r2SCAN predicts that BaCuS3 [P21] has a calculated Eg of 0.00 eV.
RPBE predicts that the PdCuH (1 0 1) surface [P4/nmm, no. 129] has a hydrogen adsorption energy calculated with the RPBE functional of -0.09 eV.
r2SCAN gives Na₄UMo₄O₁₆ [I4₁/a, no. 88] a bulk modulus of 47 GPa.
PBEsol predicts that Ti₂CdC MAX phase has a modulus of elasticity in shear of 63 GPa and a Young's modulus of 162 GPa.